First-principles data

With r2SCAN + SOC, we obtain for CoRuZnGa in I-4m2 a magnetic anisotropy energy density of -0.62 MJ/m³ and a magnetocrystalline anisotropy energy of -0.20 meV per magnetic atom.
With r²SCAN, we obtain for MgZr2Au2 in P4/mbm a principal EFG component Vzz at the Au site of 17.6 ×10²¹ V/m², an asymmetry parameter η of the Au EFG tensor of 0.51, a magnitude of e²qQ/h at the Au site of 233 MHz and a highest ν_NQR(Au) of 122 MHz.
Calculations on LaRh2PtB in P4/mmm with r²SCAN yield a principal EFG component Vzz at the Rh site of -3.58 ×10²¹ V/m².
With r2SCAN with HSE06 band edges, we obtain for a Re-on-Zr substitution in ZrO2 in P42/nmc a (+2/+3) defect level above the top of the valence band of 2.37 eV, a (+2/+3) defect level below the bottom of the conduction band of 3.34 eV, a (+1/+2) defect level above the top of the valence band of 2.83 eV, a (+1/+2) defect level below the bottom of the conduction band of 2.87 eV, a (0/+1) defect level above the top of the valence band of 4.05 eV and a (0/+1) defect level below the bottom of the conduction band of 1.66 eV.
With r²SCAN, we obtain for CaRuIrGa2 in P4/nmm a principal EFG component Vzz at the Ru site of 1.31 ×10²¹ V/m².
Calculations on CaNi in R-3m with r2SCAN+rVV10 yield a lowest plasmon energy of 8.59 eV.
Calculations on an Al-on-Zn substitution in ordered Mg0.125Zn0.875O in P3m1 (3d position, fractional coordinates 0.83, 0.17, 0.5, optimal growth conditions for forming this defect) with r2SCAN with HSE06 band edges (remark: further charges may be stable) yield an E_form at the VBM (q = 0) of 0.41 eV.
Calculations on K on Ba's site in Ba2YTaO6 in Fm-3m (in the growth that favours it most) with r2SCAN with HSE06 band edges (remark: The perfect crystal gains by a distortion that a defect or a carrier set off in another calculation, so it is probably unstable at 0 K, and these numbers are for the undistorted form) yield a formation energy ΔEf with the Fermi level at the center of the bandgap of -0.59 eV.
With HSE06 + SOC, we obtain for negative charge carriers (e⁻) in BaIn2Se2S2 in Cccm a maximum PF/τ at 900 K of 37 ×10¹⁰ W/(m K² s).
With r²SCAN, we obtain for the 193Ir nuclear gamma resonance (NGR) spectrum of HfIr4Sn6 in I-42m an electric quadrupole splitting at the iridium nucleus of -0.85 mm/s, a principal EFG component Vzz at the Ir site of -5.46 ×10²¹ V/m² and an asymmetry parameter η of the Ir EFG tensor of 0.19.
With HSE06 + SOC, we obtain for holes in BiSbTe3 in P2/m a thermoelectric power at 600 K and a carrier density of 1e+21 cm⁻³ of 61 uV/K.
With r2SCAN+rVV10 shifted to the HSE06 gap, we obtain for NaSeBr4 in P-1 a 589 nm absorption coefficient due to k-conserving transitions of 8.8 per μm.
Calculations on the 193Ir nuclear gamma resonance (NGR) spectrum of RhIrSb6 in C2/m with r2SCAN+rVV10 yield an electric quadrupole splitting at the iridium nucleus of -0.54 mm/s, a principal EFG component Vzz at the Ir site of -3.49 ×10²¹ V/m² and an asymmetry parameter η of the Ir EFG tensor of 0.07.
With r2SCAN + SOC, we obtain for YMnCoGe2 in I-4m2 a magnetic anisotropy energy density of 0.51 MJ/m³ and a magnetocrystalline anisotropy energy of 0.13 meV per magnetic atom.
With r²SCAN, we obtain for the 193Ir nuclear gamma resonance (NGR) spectrum of IrVO5 in C2/c an electric quadrupole splitting at the iridium nucleus of 2.75 mm/s, a principal EFG component Vzz at the Ir site of 16.8 ×10²¹ V/m² and an asymmetry parameter η of the Ir EFG tensor of 0.62.
With r2SCAN+rVV10 shifted to the HSE06 gap, we obtain for RbTlRhCl6 in P312 an optical constant n at 589 nm of 0.90 and a 589 nm absorption coefficient due to k-conserving transitions of 15 per μm.
Calculations on Ta2CuAu in P4mm with r²SCAN yield a magnitude of e²qQ/h at the Au site of 92.3 MHz and a highest ν_NQR(Au) of 46.2 MHz.
With r²SCAN, we obtain for Mg3AgIn12 in P4/mmm an elastic constant C44 of 3.3 GPa and an elastic constant C66 of 5.4 GPa.
With r²SCAN, we obtain for Ba2Ag4AuGa3 in P-4m2 a magnitude of e²qQ/h at the Au site of 211 MHz and a highest ν_NQR(Au) of 106 MHz.
With r²SCAN, we obtain for the 193Ir nuclear gamma resonance (NGR) spectrum of Y3Ir2AuIn3 in P-62m an electric quadrupole splitting at the iridium nucleus of 5.27 mm/s, a principal EFG component Vzz at the Ir site of 34.1 ×10²¹ V/m² and an asymmetry parameter η of the Ir EFG tensor of 0.00.
Calculations on Ni2IrPt in R-3m with r²SCAN yield a principal EFG component Vzz at the Ir site of 7.27 ×10²¹ V/m² and an asymmetry parameter η of the Ir EFG tensor of 0.00.
Calculations on Ti3PtO in I4/mcm with r²SCAN yield a shear modulus of elasticity of 48.1 GPa, an elastic modulus of 133 GPa, a Poisson coefficient of 0.39 and a universal anisotropy index A^U of 1.2.
Calculations on Ca2Cu3AuGa4 in P-4m2 with r²SCAN yield a principal EFG component Vzz at the Au site of 1.45 ×10²¹ V/m² and an asymmetry parameter η of the Au EFG tensor of 0.00.
With r2SCAN shifted to the HSE06 gap, we obtain for K2Cu3RhF12 in C2 an optical constant n at 589 nm of 0.59.
Calculations on the 193Ir nuclear gamma resonance (NGR) spectrum of SrY2Ir2 in I4/mmm with r²SCAN yield an electric quadrupole splitting at the iridium nucleus of -1.89 mm/s, a principal EFG component Vzz at the Ir site of -12.3 ×10²¹ V/m² and an asymmetry parameter η of the Ir EFG tensor of 0.00.
Calculations on monoclinic LaVO3 with r2SCAN+U yield an elastic constant C11 of 328 GPa, an elastic constant C12 of 124 GPa, an elastic constant C13 of 101 GPa, an elastic constant C22 of 300 GPa, an elastic constant C23 of 144 GPa and an elastic constant C33 of 243 GPa.
Calculations on Cs2Y7CBr18 in R-3 with HSE06 yield a theoretical band gap of 0.35 eV.
Calculations on PtCuZn2 in Pmmn with r²SCAN yield a principal EFG component Vzz at the Pt site of -2.07 ×10²¹ V/m² and an asymmetry parameter η of the Pt EFG tensor of 0.49.
Calculations on Mn on Y's site in Y3ONS2 in C2/m (site 4i at 0.39 0 0.06, in the growth that favours it most) with r2SCAN with HSE06 band edges yield an E_form at the VBM (q = +3) of 0.30 eV and an E_form at the VBM (q = +1) of 1.23 eV.
With r2SCAN shifted to the HSE06 gap, we obtain for MgNb2S4 in Pnnm a 589 nm absorption coefficient due to k-conserving transitions of 20 per μm.
Calculations on p-type transport in LiBaSb in P63/mmc with HSE06 + SOC yield a thermoelectric power at 600 K and a carrier density of 1e+21 cm⁻³ of 38 uV/K.
With r2SCAN + SOC, we obtain for Ti4Co3Zn in Pmmm a magnetic anisotropy energy density of 0.013 MJ/m³, a magnetocrystalline anisotropy energy of 0.0030 meV per magnetic atom, a magnetic anisotropy field HK of 0.12 T, a magnetic hardness parameter √(K/(μ₀M_s²)) of 0.45 and a theoretical maximum energy product of 15 kJ/m³.